Simulation summary

Formula; Space group; Theory; Volume per atom [Å^3/atom]
In4Sb3As; P-43m; GGA-PBE; 34.7
Ru3Ga; P63/mmc, hexagonal; SevenNet-l3i5 (machine-learned potential); 14.1